Computed values

compound & system & functional & remark & activation barrier from the separately adsorbed reactants [eV] \\
\hline
the reaction (CH3)3CNH2* + O* → (CH3)3CNH* + OH* on Mo(110) & - & RPBE//rev-vdW-DF2 & a lower minimum lies just before the saddle & 1.04 \\
the reaction Ru(EtCp)* + H* → Ru* + EtCpH* on Ru(0001) & EtCpH: 1-ethylcyclopentadiene & optB88-vdW//rev-vdW-DF2 & the same calculation in rev-vdW-DF2 missed its lab check; the saddle has no imaginary mode on a rigid slab; the saddle is only one stage's, and another may be higher; DFT didn't follow the whole path & 1.70 \\